Computed values

compound	symmetry	case	theory	result
A15 PtV₃	-	-	HSE06	Poisson's ratio from the Hill-averaged bulk and shear moduli 0.289; polycrystalline longitudinal elastic wave velocity vl 6.218 km/s; transverse acoustic velocity vT in polycrystalline form 3.389 km/s; Debye temperature from elastic constants 472.6 K
tetragonal Al₈Fe₄Zr	#139	at 5 GPa	r2SCAN+rVV10	V/N 13.5 Å^3/atom
monoclinic NbO₆VZn	#8	-	HSE06	minimum first-shell distance around O 1.607 Å; longest O bond length in the first coordination shell 2.064 Å
monoclinic CuSe₃TiTl	#11	-	HSE06	formation enthalpy -0.87 eV atom⁻¹
AuS2Cl	C2221	on the lattice of AuS2Br	rev-vdW-DF2	G_VRH 5.81 GPa; isotropic Young's modulus in the Voigt–Reuss–Hill (VRH) scheme 14.92 GPa; Poisson's ratio from the Hill-averaged bulk and shear moduli 0.284
V2MoFe	Fm-3m	-	MACE-MPA-0 (machine-learned potential)	G_VRH 89.40 GPa; isotropic Young's modulus in the Voigt–Reuss–Hill (VRH) scheme 241.8 GPa; stiffness matrix element C11 426.4 GPa; stiffness matrix element C12 196.8 GPa; stiffness matrix element C44 75.58 GPa; Poisson's ratio from the Hill-averaged bulk and shear moduli 0.352
hexagonal Ga₂MgO₆Si	#187	-	r2SCAN+D3(BJ)	formation enthalpy -2.28 eV atom⁻¹
trigonal Pd₂RuSi₄W₂	#156	on the lattice of W2RuNi2Si4	r²SCAN	⟨dNN⟩ 2.388 Å; average distance from the Pd site to its 8 nearest neighbors 2.452 Å